The Ba_i defect in Ba3Sr4O7 in Immm, no. 71 was studied in r²SCAN with HSE06 band edges (remark: further charges may be stable), where its no. of unpaired e⁻ (charge +2) equals 0.00, its no. of unpaired e⁻ (charge +1) equals 1 and its no. of unpaired e⁻ (charge 0) equals 0.00.

Within DFT-HSE06, the V_Ba defect in Ruddlesden–Popper Ba3Zr2O7 (at (0, 0, 0.19) on a 4e lattice site) is found to have a (−/2−) double acceptor level above the valence band of 0.81 eV and a (−/2−) double acceptor level below the conduction band of 3.87 eV.

AmBr2F in Cm, no. 8 was studied in r²SCAN+rVV10, where its magnitude of the Am spin magnetic moment with spin-orbit coupling equals 5.27 μ_B.

The P_Si defect in K3ErSi3O8(OH)2 in Pnma, no. 62 (defect on 8d at 0.1, 0.6, 0.91, under the growth conditions where it forms most easily) was studied in r²SCAN with HSE06 band edges, where its formation energy with the Fermi level at midgap equals 0.69 eV.